Computed values

Task: estimate the HSE06 result for tetragonal V2Si (I4/mcm).
Answer: density of states within about 0.2 eV of the Fermi level 0.614 states/eV per atom

Q: What does r2SCAN give for rhombohedral CsRbSn2O3 (R-3m) ((10-10) plane strained biaxially by -1.6%) (remark: without LO-TO splitting)?
A: The highest zone-center phonon frequency is 702 cm-1.

Q: What does r2SCAN+rVV10 give for orthorhombic Y2Ru2Zn (Immm) (+2.4% shear deformation between [010] and [100])?
A: The density of states within about 0.2 eV of the Fermi level is 0.802 states/eV per atom, the energy relative to the unstrained cell is 1.552 meV/atom and the shear stress is 1.075 GPa.

Task: estimate the r2SCAN result for Ba2SiAl (R3m).
Answer: density of states within about 0.2 eV of the Fermi level 0.900 states/eV per atom, mean Fermi velocity 3.206 10⁵ m/s, Drude plasma energy (mean over directions) 2.975 eV, Drude plasma energy (in the basal plane) 3.350 eV, Drude plasma energy (along c) 2.029 eV and resistivity times mean free path, ρλ (mean over directions) 20.86 10⁻¹⁶ Ω m²

Task: estimate the PBEsol result for tetragonal LiIn4F5 (I4/m).
Answer: bulk modulus 34 GPa

Q: What does evGW0@PBEsol give for perovskite KZnF3 (+3% biaxial strain parallel to (001), zero out-of-plane strain)?
A: The calculated smallest direct gap is 9.312 eV.

Q: What does r2SCAN give for cubic KTaO3 (Pm-3m) (+5.4% shear deformation between [001] and [110])?
A: The energy relative to the unstrained cell is 12.47 meV/atom and the shear stress is 5.830 GPa.

Q: What does PBEsol give for Ru2RhNiAl4 (Pmm2) (-3% uniaxial strain along [100], other dimensions held)?
A: The phonon-limited resistivity at 300 K is 5.0 μΩ cm.

Q: What does r2SCAN give for CuIn (P63/mmc) (+3% uniaxial strain along [1-100])?
A: The volume is 18.7 Å³/atom.

Task: estimate the HSE06 result for TiNbZn2 (P4/mmm) (+1% uniaxial strain along [100]).
Answer: volume 15.7 Å³/atom

Task: estimate the HSE06 result for tetragonal Ba2MnZn2As2O2 (I4/mmm).
Answer: volume 19.6 Å³/atom

Task: estimate the PET-OMat-S (machine-learned potential) result for Ga4PAs3 (P-4m2).
Answer: mean lattice thermal conductivity at 300 K 25.40 W/(m K), lattice thermal conductivity across the c axis at 300 K 27.32 W/(m K), lattice thermal conductivity along the c axis at 300 K 21.57 W/(m K) and mean lattice thermal conductivity at 300 K with a single isotope of each element 25.85 W/(m K)